{"compound": "A15 PdV3", "system": "substitutional silicon impurity at the vanadium site, 1 in 24", "method": "r2SCAN", "DOS near EF (about ±0.4 eV) [states/eV per atom]": 1.154}